Simulation summary

| Formula | System | Theory | Remark | Energy relative to the wurtzite film [meV per formula unit] |
|---|---|---|---|---|
| layered hexagonal (held flat) GaN with Lu on 8.33% of the cation sites | clamped to the wurtzite phase's (0001) plane at +1% biaxial strain, one quasi-random Ga44Lu4N48 cell | r²SCAN | not checked against measurements | 462.6 |
| layered hexagonal GaN doped with 33.3 cat% La, held flat | lattice-matched in plane to wurtzite (0001), biaxially strained by +1%, one SQS supercell (Ga₃₂La₁₆N₄₈) | HSE06 on r2SCAN+rVV10 geometries | not checked against measurements | 285.5 |
| layered hexagonal (held flat) AlN with In on 33.3% of the cation sites | clamped to the wurtzite phase's (0001) plane at 0% biaxial strain, one quasi-random Al32In16N48 cell | r2SCAN+rVV10 | not checked against measurements | 522.9 |
| layered hexagonal AlN doped with 4.17 cat% B, held flat | lattice-matched in plane to wurtzite (0001), biaxially strained by -1%, one SQS supercell (Al₄₆B₂N₄₈) | HSE06 on r2SCAN+rVV10 geometries | not checked against measurements | 493.5 |
| layered hexagonal Al₀.₆₇Sc₀.₃₃N doped with 8.33 cat% Ga, held flat | lattice-matched in plane to wurtzite (0001), biaxially strained by -2%, one SQS supercell (Al₂₈Sc₁₆Ga₄N₄₈) | GGA-PBEsol | not checked against measurements | 349.2 |
| layered hexagonal Al₀.₆₇Sc₀.₃₃N doped with 16.7 cat% B, held flat | lattice-matched in plane to wurtzite (0001), biaxially strained by +1%, one SQS supercell (Al₂₄Sc₁₆B₈N₄₈) | LDA | not checked against measurements | 163.1 |